r2SCAN+rVV10 run on Ru_3/C54-TiSi2(001) (bare), lowest form found, including any reaction with the surface (remark: may include a change of the surface itself; it reacts with the surface, and a lower structure may well be missing; the thin slab distorts; the surface is metastable, as it has a lower form) finished: net Bader charge on the cluster = -4.08 e, adhesion energy against the free cluster frozen in this shape (positive if bound) = 21.01 eV